Task: estimate the transition-state theory on r²SCAN+rVV10 result for the reaction Si2H6(g) → SiH3* + SiH3* (dissociative adsorption) at two atoms of one trimer (bare As and bare As) on clean InAs(111)B-2×2 (1.92 nm² cell) (remark: this method missed its lab check on barriers).
Answer: lg(r/s⁻¹) per free surface site, gas → TS, 1 Torr, 400 °C -9.2, lg(r/s⁻¹) per free surface site, gas → TS, 1 Torr, 550 °C -7.0, lg(r/s⁻¹) per free surface site, gas → TS, 1 Torr, 700 °C -5.5, base-10 logarithm of the rate constant (s⁻¹) at 400 °C, with the adsorbed state as the initial state -1.7, base-10 logarithm of the rate constant (s⁻¹) at 550 °C, with the adsorbed state as the initial state 0.9 and base-10 logarithm of the rate constant (s⁻¹) at 700 °C, with the adsorbed state as the initial state 2.6

Task: estimate the HSE06 result for an added P atom (bonded to 3 C at 1.80 to 1.82 Å; 0.9 Å into the 4H-SiC from the interface at the Si face (0001) of 4H-SiC) at a Si dangling bond (backed by three C) with P in place of the Si (charge +1; spin moment 1 μB; 0.9 Å into the 4H-SiC from the interface at the Si face (0001) of 4H-SiC) in a stack of 4H-SiC slab with SiO2-covered polar surfaces (remark: one small model of the interface).
Answer: ground-state intrinsic atomic orbital (IAO) charge on the phosphorus atom 0.97 e